Simulation summary

BEEF-vdW gives monoclinic InGa3Al3N7 (Cm) (remark: doubtful: it includes the strain energy of another functional's geometry) an energy relative to the composition-weighted average of In4Al3N7 and Ga4Al3N7 in their Imm2 forms of 13.54 meV atom⁻¹.